First-principles data

Within DFT-PBEsol, KGeSb (P63mc) is found to have an energy of formation of -0.25 eV/atom. Within DFT-HSE06, Zn4CuIr2 (Cmmm) (remark: doubtful: it includes the strain energy of another functional's geometry) is found to have an energy of formation of -0.30 eV/atom. Within MACE-MPA-0 (machine-learned potential), In4Si3GeO14 (Pm) is found to have an energy of formation of -2.18 eV/atom. Within DFT-PBEsol, GaAl4Pt (P4/mmm) is found to have an energy of formation of -0.47 eV/atom. Ir4Sb3AsTe4 (Cm) was studied in DFT-r2SCAN, where its energy of formation equals -0.46 eV/atom. Ga2ZnS2Te2 (P1) was studied in DFT-r2SCAN, where its energy of formation equals -0.65 eV/atom. Within RPA@r2SCAN, KNa3C4N4 (Fmm2) is found to have an energy of formation of -0.38 eV/atom. RbKH2F4 (I422) was studied in PET-MAD-S 1.6 (machine-learned potential), where its energy of formation equals -2.43 eV/atom. PdGa5 (P-62m) was studied in r2SCAN+D3(BJ)-ATM, where its energy of formation equals -0.06 eV/atom. TlCl2Br (Cm) was studied in DFT (LDA) (remark: doubtful: it includes the strain energy of another functional's geometry), where its energy of formation equals -0.85 eV/atom. Within DFT (LDA), CaPb2S3 (P-3m1) is found to have an energy of formation of -1.18 eV/atom. VCsN2 (Fd-3m) was studied in DFT-PBEsol, where its energy of formation equals -0.86 eV/atom.